With transition-state theory on RPBE//r2SCAN+rVV10, we obtain for the etch step (*O)SiF3 + CF2(g) → SiF3-CF2-*O (CF2 inserting into the Si-O back bond; once the site has reacted with 1 HF) on hydroxylated α-quartz SiO2(0001) with 9.7 geminal silanols per nm² (simulation cell with a 1.44 nm² cross-section parallel to the surface) (remark: r2SCAN+rVV10 missed its lab check on barriers; a higher saddle may lie on the way) a log10 r (r in s⁻¹ per free site) from the gas phase at 1 Torr, 25 °C of -36.7, a log10 r (r in s⁻¹ per free site) from the gas phase at 1 Torr, 250 °C of -21.2 and a log10 r (r in s⁻¹ per free site) from the gas phase at 1 Torr, 600 °C of -12.9.